compound	system	theory	remark	change in adsorbate binding energy from the clean surface (positive = weakened, negative = strengthened) [eV]
(CH3)3CNH2 adsorbed on Ru(0001) precovered with 2.9 tmm per nm²	1.02 nm² cell, tmm: trimethylenemethane	rev-vdW-DF2	this method missed its lab check on clean surfaces; it binds differently on the clean surface	1.05